First-principles data

Q: What does GGA-PBEsol give for Mo substituting for Nb (next to 3 C and 3 N) in Nb3CN2 (space group P-6m2) (1 in 12)?
A: The substitutional energy is 0.40 eV.

Q: What does PBE+rVV10L give for Ti substituting for V in AlB2-type VB2 (space group P6/mmm) (1 in 8) (remark: doubtful: it includes the strain energy of another functional's geometry)?
A: The substitutional energy is -0.91 eV.

Q: What does GGA-PBE give for a substitutional germanium impurity at the titanium site (Ge(Ti)) in rutile titanium(IV) oxide (space group P4₂/mnm, #136) (1 in every 8 substituted)?
A: The substitutional energy is 4.52 eV.

Task: estimate the GGA-PBE result for a substitutional platinum impurity at the hafnium site (Pt(Hf)) in a sheet of hafnium(IV) selenide (1 in every 12 substituted) (remark: doubtful: it includes the strain energy of another functional's geometry).
Answer: substitutional energy 3.55 eV

Q: What does GGA-PBEsol give for a substitutional gallium impurity at the silicon site (Ga(Si)) in tetragonal Hf1 Ni2 Si2 (space group I4/mmm, #139) (1 in every 10 substituted)?
A: The substitutional energy is 1.03 eV.

Task: estimate the GGA-PBE result for a substitutional tin impurity at the hafnium site (Sn(Hf)) (site 1 of 3) in trigonal Hf3 S1 Se5 (space group P3m1, #156) (1 in every 12 substituted) (remark: doubtful: it includes the strain energy of another functional's geometry).
Answer: substitutional energy 3.96 eV

Q: What does GGA-PBE give for a substitutional magnesium impurity at the gallium site (Mg(Ga)) in rhombohedral Ga1 N2 Sc1 (space group R3̄m, #166) (1 in every 7 substituted)?
A: The substitutional energy is -0.64 eV.

Q: What does revTPSS give for Se substituting for As in In3AsSb2 (space group P-3m1) (1 in 4) (remark: doubtful: it includes the strain energy of another functional's geometry)?
A: The substitutional energy is -0.83 eV.